PW91 run on AlB2-type zirconium diboride, (0001) biaxial strain, ε = -3.6% finished: lowest q = 0 optical phonon frequency ν_opt (minus sign if imaginary) = 462.0 1/cm
LDA run on tetragonal CdZnTe2 (P-4m2), (001) biaxial strain, ε = +3.6% finished: lowest q = 0 optical phonon frequency ν_opt (minus sign if imaginary) = 47.11 1/cm
PET-OMat-S (machine-learned potential) run on hexagonal Bi2Ag3K3 (P-6m2) finished: lowest q = 0 optical phonon frequency ν_opt (minus sign if imaginary) = -65.79 1/cm
MACE-MPA-0 (machine-learned potential) run on orthorhombic Al3In3P5As (Pmm2) finished: lowest q = 0 optical phonon frequency ν_opt (minus sign if imaginary) = 53.84 1/cm